Compound	Case	Theory	Electron affinity [eV]
Ga2Te5	sheet	HISS	3.88